Simulation summary

At the HSE06 on r2SCAN geometries level, an extra Ir atom in borosilicate glass with four B to 15 Si (charge 0, mean over cells) (remark: not checked against measurements; the glass is a bond-switching model) shows an effective migration barrier over 10 Å, measured from the lowest site of 1.86 eV.
At the r2SCAN+rVV10 on r2SCAN geometries level, amorphous HfO2 with one added Ag atom (q = 0, mean over supercells) (remark: not checked against measurements; a learned potential made the glass; a lower path may be missing; charge or spin leaves the guest in some cells; may be too low, as a lower state was found) shows an effective migration barrier over 10 Å, measured from the lowest site of 2.79 eV.